a regular near-interface Hf-O bond for (100)-oriented orthorhombic Hf0.5Zr0.5O2 on amorphous Al2O3 (0.0 Å into the amorphous Al2O3 from interface 1, total charge 0, reaction: among the atoms of Hf-O + H2O, a step that breaks Al-O, Al-O, Al-O and O-H and forms Zr-O, Hf-O, Al-O, Al-O, Al-O and O-H) was studied in DFT-r2SCAN (remark: one path at one site in one model; not checked against measurements), where its E_IS relative to neutral site + H2O(g) equals -0.25 eV and its E_FS − E(site⁰) − E(H2O, gas) equals -0.17 eV.
a regular Ga-O bond near the interface of amorphous SiO2 on β-Ga2O3(-201) (0.0 Å into the β-Ga2O3 from interface 1, total charge 0, reaction: Ga-O + H2O → Ga-OH + H-O) was studied in DFT-HSE06 (remark: one path at one site in one model; the bonds that change differ from those named; not checked against measurements), where its E_IS relative to neutral site + H2O(g) equals -0.10 eV, its apparent reaction barrier measured from the isolated neutral site and gaseous H2O equals 0.23 eV and its E_FS − E(site⁰) − E(H2O, gas) equals -0.58 eV.
Within HISS, a non-defective Si-O bond near the SiO2-on-4H-SiC interface (polar faces, model 4) (1.4 Å into the amorphous SiO2 from interface 1, the Si face, (0001), of 4H-SiC against SiO2, total charge 0, reaction: Si-O + H2O → Si-OH + H-O) (remark: one path at one site in one model; not checked against measurements) is found to have an E_IS relative to neutral site + H2O(g) of -0.06 eV, an apparent reaction barrier measured from the isolated neutral site and gaseous H2O of 1.54 eV and an E_FS − E(site⁰) − E(H2O, gas) of 0.81 eV.
Within HISS, an ordinary bond between two As atoms in the near-interface region of Al2O3 on (001)-oriented, As-terminated GaAs (1.5 Å into the GaAs from interface 2, the lower As-terminated (001) face of GaAs against Al2O3, total charge 0, reaction: As-As + H2O → As-OH + H-As) (remark: one path at one site in one model; the molecule starts bonded to another atom; may include a change elsewhere in the stack; not checked against measurements) is found to have an E_IS relative to neutral site + H2O(g) of -1.22 eV.